DFT results

We ran ωB97M-V//ωB97X-D3(BJ) on gaseous GaCl(NH3) (name: amminechlorogallium) (remark: the ion is at best metastable) and found that its Ga 4p AO contribution to the excess-electron MO (fragmented anion) is 92 %, its Cl 3p AO contribution to the excess-electron MO (fragmented anion) is 4 % and its r_rms of the excess-electron orbital (fragmented anion) is 2.5 Å.

We ran ωB97M-V//ωB97X-D3(BJ) on gaseous GaH(NH3) (name: amminehydridogallium) (remark: the ion is at best metastable) and found that its Ga 4p AO contribution to the excess-electron MO (fragmented anion) is 99 % and its r_rms of the excess-electron orbital (fragmented anion) is 2.6 Å.